[DFT-r2SCAN] GeO(SO4) in C2/c, No. 15: net moment = 0.0 μB/atom
[DFT-r2SCAN] Mg2TiSnO6 in R3, No. 146: net moment = 0.0 μB/atom
[r2SCAN+rVV10] Rb3SbTe3 in P2_13, No. 198: net moment = 0.0 μB/atom
[DFT-r2SCAN] Zn2Ti3O8 in P4_332, No. 212: net moment = 0.0 μB/atom